crystal  symmetry  system  method  remark  result
the gas-phase protolysis RhH(CO)4 + HBr → RhBr(CO)4 + H2  -  -  r2SCAN-D4 on a saddle from the learned potential OrbMol-v2  not checked against measurements; DFT didn't confirm this saddle  transition-state electronic energy relative to the separated reactants (singlet path) 126.8 kJ/mol
Si dangling bond (backed by three O) with Sb in place of the Si near the interface of SiO2 on Si0.75Ge0.25(001) strained to Si  -  3.6 Å into the a-SiO2 from interface 2  HISS  one site in one model; shallow levels aren't counted  stable charge across the gap of Si0.75Ge0.25 0.00 e
NH2/NH-terminated β-Si3N4(0001) (6.0 NH2 nm⁻², 6.0 NH nm⁻²)  -  reaction N-H* + VOCl3 → N-VOCl2* + HCl (first ligand exchange), 1.50 nm² slab cell  RPBE//r2SCAN+rVV10  r2SCAN+rVV10 missed its lab check on barriers  activation barrier (from the adsorbed state) 0.59 eV; transition-state energy (relative to the separated reactants) 0.71 eV; reverse barrier (from the adsorbed products) 0.31 eV; overall barrier (largest rise from any state to a later one, desorption included) 0.71 eV
gaseous Hacac  -  name: acetylacetone (enol)  G0W0@ωB97X-D3(BJ)//ωB97X-D3(BJ)  not checked against measurements  binding energy of occupied level 15 (counted from the highest, with levels of like energy grouped) 23.0 eV; binding energy of occupied level 16 (counted from the highest, with levels of like energy grouped) 24.2 eV; binding energy of occupied level 17 (counted from the highest, with levels of like energy grouped) 25.2 eV; binding energy of occupied level 18 (counted from the highest, with levels of like energy grouped) 31.6 eV; binding energy of occupied level 19 (counted from the highest, with levels of like energy grouped) 33.0 eV
bare Al(111)  -  reaction TiCl3* → TiCl2* + Cl* (further dissociation; following TiCl4 → TiCl3* + Cl*; the grafted Ti is bonded to three Al of the surface), 1.10 nm² cell  transition-state theory on RPBE//r2SCAN+rVV10  not checked against measurements; a lower path may exist  log10 of the rate constant of crossing the barrier in s⁻¹ (from the start of the path, 100 °C) 6.2; log10 of the rate constant of crossing the barrier in s⁻¹ (from the start of the path, 200 °C) 7.6; log10 of the rate constant of crossing the barrier in s⁻¹ (from the start of the path, 300 °C) 8.4; log10 of the rate constant of crossing the barrier in s⁻¹ (from the start of the path, 400 °C) 9.1
atomic C adsorbed on Al/Cu-terminated η2-CuAl(001) (axes b < c < a)  -  -  RPBE//rev-vdW-DF2  the same calculation in rev-vdW-DF2 missed its lab check  formation energy (against CH4(g) and H2(g)) 2.65 eV
antiparallel GaSe-type AlSe/SnS2 heterobilayer (AlSe on top) in AbC/AccA stacking  -  stacking order: bottom → top, anions: uppercase, in-plane lattices: strained to match  rev-vdW-DF2  not checked against measurements  valence band maximum relative to the vacuum above -6.005 eV; conduction band minimum relative to the vacuum above -5.341 eV
clean monoclinic HfO2(-111) surface  -  F atom (bonded to Cl, and to Hf of the surface; F-Cl 1.93 Å, F-surface Hf 2.20 Å) of intact adsorbed ClF3, surface coverage 0.76 nm⁻²  r2SCAN ΔSCF on r2SCAN+rVV10 geometries  not checked against measurements; at best metastable, as a reacted form is lower  initial-state part of the F 1s shift (relative to F bonded to Cl in gaseous ClF3, 1.71 Å from its heavy neighbour) -0.17 eV
step SiH4* + Br* -> SiH3* + HBr* on Si-terminated tetragonal MoSi2(112) at 6.5 Br per nm² precoverage  -  simulation cell of 1.24 nm² in the surface plane  optB88-vdW//rev-vdW-DF2  the same calculation in rev-vdW-DF2 missed its lab check on clean surfaces' barriers; the surface itself rearranges; the layer rearranges into a higher form than its reference, and a lower one may exist; the layer has a lower arrangement that the search missed  reverse activation barrier from the separately adsorbed products 1.19 eV
amorphous InGaZnO4 bearing 6.9 OH groups per square nanometer  -  adsorbed product of the step O-HfCl3* + H2O → O-HfCl2(OH)* + HCl (earlier: HfCl4 binds at O-H and loses Cl as HCl), surface coverage 0.86 nm⁻²  r2SCAN on r2SCAN+rVV10 geometries  one small patch, and a learned potential made the glass; the surface is metastable, as it has a lower form; the product may have lower forms  shift of the vacuum level by the adsorbate (relative to the adsorbate-free surface) 1.16 eV
MoO2F2(g) + (CH3)2NNH2(g) → MoO2(CH3N(CH3)NH)F(g) + HF(g)  -  -  PBE0-D3(BJ)//ωB97X-D3(BJ)  the same calculation in ωB97M-V missed its lab check on activation energies; the saddle lies below the separated products  activation enthalpy at 298 K (from separated reactants, singlet path) -6.7 kJ/mol
cubic carbon (C)  Fd-3m, No. 227  interstitial H at the perfect 60° dislocation, Burgers vector 1/2⟨110⟩, line along ⟨110⟩, glide plane (111), core structure: glide set, with a 5/7 ring and its core atoms paired along the line, one defect per 10.1 Å of line  r2SCAN  -  distance from H to its nearest atom (at the core, charge 0) 1.13 Å; Löwdin charge of H (at the core, charge 0) 0.17 e; Hirshfeld moment of H (at the core, charge 0) 0.04 μB; distance of its best site from the core's centre (charge 0) 1.3 Å; excess Voronoi volume of its best site in the clean core (charge 0) 13.0 %
gas-phase formation of In(PH2)F2 and HF from InF3 and PH3 by protonolysis  -  -  PBE0-D3(BJ)//ωB97X-D3(BJ)  the same calculation in ωB97M-V missed its lab check on activation energies  activation enthalpy at 298 K (from separated reactants, singlet path) -8.9 kJ/mol
otherwise H-covered Si(001)-2×1  -  reaction GaCl3(g) → GaCl2* + Cl* (dissociative adsorption) at the two atoms of one dimer (bare Si and bare Si), 2.36 nm² cell  r2SCAN+rVV10  -  zero-point correction to the adsorption energy before reaction 0.02 eV
diffusion of the interstitial B along the Σ11 (113)[1-10] symmetric tilt grain boundary in fluorite CoSi2  -  -  PBEsol  not checked against measurements; a path might leave an antisite behind; the defect's lowest form includes an antisite, and might come apart; some host atoms leave their sites in the lowest form  migration barrier in the easiest direction minus the bulk's -0.87 eV; migration barrier in the easiest direction minus the bulk's, plus the segregation energy -0.83 eV
the gas-phase ligand exchange ReF6 + SiCl4 → ReClF5 + SiCl3F  -  -  ωB97X-D3(BJ)  -  Re-F distance (reacting bond in the first reactant) 1.82 Å; Re-F Mayer bond order (reacting bond in the first reactant) 1.07; Hirshfeld charge on the Re in the first reactant 0.92 e; Si-Cl distance (reacting bond in the second reactant) 2.02 Å; Si-Cl Mayer bond order (reacting bond in the second reactant) 1.25; Hirshfeld charge on the Si in the second reactant 0.34 e
quartz-type germania  -  pair made of an O monovacancy and a C dopant on an O site (VO–CO), at the lowest point of the migration energy curve  r2SCAN  a rival form or path lies close; not checked against measurements  relaxation volume (charge 0) -1.5 Å³
Si2N2O  Cmc21  vanadium (V, which isn't a vacancy) on Si's site, charge -1, spin 1, about C1 symmetry, nucleus: N with 2 Si at 1.67 Å and 1 V at 1.95 Å, 1.95 Å from the atom with the most spin  HSE06  the sign means little, as η is near 1  quadrupole coupling eQVzz/h of ¹⁴N -1.28 MHz; field-gradient asymmetry η 0.90
zinc-blende aluminium phosphide  F-43m, No. 216  Cr dopant on an Al site (CrAl), net charge: +1, number of unpaired electrons: 2  r2SCAN  -  displacement of Cr from the lattice site 0.00 Å
non-crystalline Ga-Zn oxide of metal composition Ga:Zn = 1:2  -  Zn atom (bonded to 3 O and 1 H; to 4 O without the defect; 1.75 Å from the defect) at interstitial H (charge -1; as H on metal; nearest metals Zn at 1.6 Å, Zn at 1.8 Å, Ga at 3.2 Å, Ga at 3.4 Å and Zn at 3.5 Å)  HSE06 on r2SCAN geometries  such values missed their lab check; a learned potential made the glass; usually not the lowest form at this charge; includes a lasting rearrangement of the glass  quadrupole coupling C_Q of ⁶⁷Zn 45.0 MHz
gas-phase dissociative electron attachment e⁻ + Al(OEt)3 → Al(OEt)2⁻ + OEt  -  -  CCSD(T)//ωB97X-D3(BJ)  not checked against measurements; a structure keeps a stray imaginary mode  thermochemical threshold energy at 0 K 3.40 eV
4H-silicon carbide  -  pair made of H at an interstitial site and a Si-on-C antisite defect (H_i–Si_C), at the k site of the C sublattice, magnetization 1 μB (charge state 0) and 0 μB (charge state -1), metastable geometry in charge state 0  HSE06  one charge is never the lowest (negative U)  mass-weighted displacement ΔQ between the charge states (0/-1) 0.80 amu^½ Å; largest displacement of an atom between the charge states (0/-1) 0.09 Å
non-crystalline In-Zn oxide of metal composition In:Zn = 1:3  -  O atom (neighbours Zn at 1.95 Å (which has 4 O), In at 2.09 Å (5 O), In at 2.16 Å (6 O), In at 2.32 Å (6 O)), quenched structure 7, no defects, broadening of 1 eV, energy axis shifted so the ZnO peak matches experiment  r2SCAN with a full core hole  not checked against measurements; a learned potential made the glass  peak cross-section of the O K-edge absorption (1st of 4 peaks) 0.79 Mb; peak cross-section of the O K-edge absorption (2nd of 4 peaks) 0.78 Mb; peak cross-section of the O K-edge absorption (3rd of 4 peaks) 0.74 Mb; peak cross-section of the O K-edge absorption (4th of 4 peaks) 0.84 Mb
bare Ge(100) p(2×2) surface with tilted dimers  -  C atom (bonded to 2 H and 2 C; one of 2 alike) of intact adsorbed BuSH, surface coverage 0.78 nm⁻²  r2SCAN on r2SCAN+rVV10 geometries  -  Bader charge of C (ground state) 0.02 e; Bader charge of C (with the core hole, counting its charge) -1.08 e; adsorbate's gain of Bader electrons with the core hole (which overstates the charge transfer) 0.16; range of the initial-state C 1s shifts over the like atoms (highest less lowest) 0.33 eV
bare Mo(110)  -  band of the in-plane vibration of H bonded to three Mo (the highest in wavenumber of 3 such; 2 modes per cell) at the reacting site after the step SiH2* → SiH* + H* (earlier: SiH4 dissociates at its bond to H, then the fragment gives H to the face), 1.1 nm² cell  rev-vdW-DF2  such values missed their lab check in r2SCAN+rVV10; the product may have lower forms  harmonic wavenumber (intensity-weighted mean) 894 cm-1
amorphous SiO2 with 2.1 OSiMe3 and 2.1 OH per nm²  -  etch step (*O)3Si(OH) + HF(g) + NH3(g) → (*O)3SiF + H2O(g) + NH3(g) (HF replacing OH, with NH3 as the proton's relay), at the Si that starts bonded to O at 1.60, O at 1.61, O at 1.62 and O at 1.65 Å, whose 1.62 Å bond breaks, 1.45 nm² cell  r2SCAN+rVV10  one patch of a glass that a learned potential made; one site of one small amorphous model  highest occupied level of the slab (before the step, relative to vacuum) -7.00 eV; lowest unoccupied level of the slab (before the step, relative to vacuum) -1.40 eV; highest occupied level of the slab (after the step, with any gaseous product gone, relative to vacuum) -6.83 eV; lowest unoccupied level of the slab (after the step, with any gaseous product gone, relative to vacuum) -1.26 eV
polar orthorhombic (Pca21) ZrO2 with Zn on 3.12% of the cation sites and compensating vacancies on 1.56% of the O sites  -  (111) film at +2% biaxial strain, one quasi-random Zr31ZnO63 cell, uniform polarization reversal through the tetragonal structure  HSE06 on r2SCAN+rVV10 geometries  -  theoretical band gap (at the transition state) 5.4 eV
bare Co(0001)  -  C atom (in C5MoO5; bonded to O and Mo; one of 3 alike) of the adsorbed product of the step Mo(CO)6 → Mo(CO)5* + CO*, coverage 1.19 per nm²  RPBE ΔSCF on r2SCAN+rVV10 geometries  its lab check passed, but had no case like this; the product may have lower forms  core-level C 1s binding energy (from the Fermi level, calibrated to one measured line) 285.62 eV
tetragonal STO  -  vanadium dopant on a Ti site, charge -1, spin 1, about C1 symmetry, nucleus: V with 6 O at 1.96 to 2.03 Å, part of the defect and with the most spin  DD-PBE0 on HSE06 geometries  not checked against measurements; some of the distortion may be the host's own  quadrupole coupling eQVzz/h of ⁵¹V 7.41 MHz
bare (110)-oriented tantalum surface  -  ordered monolayer of the alkyne C12H5F17 (R-C≡CH → RCC* + ½ H2, R = 1H,1H,2H,2H-perfluorodecyl), 3.26 × 10¹⁴ molecules/cm², 1 per cell  rev-vdW-DF2  -  number of gauche bonds in the tails 0 per cell; mean number of bonds to the surface 6 per molecule; mean bond length from the molecule's C to the surface's Ta 2.23 Å
the gas-phase dissociative electron attachment e⁻ + WFCl4 → WCl4⁻ + F  -  -  CCSD(T)//ωB97X-D3(BJ)  not checked against measurements  thermochemical threshold energy at 0 K 2.03 eV
the fourth intermediate in the aqueous cleavage of the Si-N bond of Si(NH2)2-NH in the ring Si(NH2)2NH(SiH2NH) (a cluster model of silicon nitride) by water (helped by H3PO4)  -  3 further explicit waters, etchant at 1 mol/L, associative path; at this point: adduct  ωB97M-V/SMD//B3LYP-D4  -  Si-N Wiberg bond order (bond to the leaving group) 0.81; intrinsic atomic orbital charge on the leaving N -1.18 e; Si-O Wiberg bond order (new bond) 0.81